Simulation summary

Compound & System & Theory & Remark & Result \\
\hline
CH$_{3}$C(CH$_{3}$)NCHC(a) → CH$_{3}$C(CH$_{2}$)NCHC(a) + H(a) on the Si-terminated (111) face of CoSi$_{2}$ & - & harmonic transition-state theory on r2SCAN+rVV10//rev-vdW-DF2 & the same calculation in rev-vdW-DF2 missed its lab check on barriers & log10 of the forward rate constant in s⁻¹ at 200 °C 6.0; log10 of the forward rate constant in s⁻¹ at 300 °C 7.2; log10 of the forward rate constant in s⁻¹ at 400 °C 8.0; lg(k$_{rev}$/s⁻¹) at 300 °C, site-normalised, unit coverages 6.9 \\
w-GaN:Y with Y at 33.3% of cation sites & (0001) film at +1% biaxial strain, one quasi-random Ga32Y16N48 cell, single domain & r2SCAN+rVV10 & - & clamped-ion e33 -0.74 C/m2; e33, ionic part 2.78 C/m2; C33 (clamped-ion) 327 GPa \\